{"formula": "aluminate sodalite Sr4Al6WO16", "sg": "I-43m", "xc": "r2SCAN meta-GGA", "remark": "signs depend on the cell's orientation", "SHG coefficient d14 [pm/V]": 0.21}
{"formula": "MgHg2CdSe4", "sg": "I-42m", "xc": "r2SCAN meta-GGA", "Frohlich parameter (hole)": 1.4, "Fröhlich coupling constant αe": 0.56}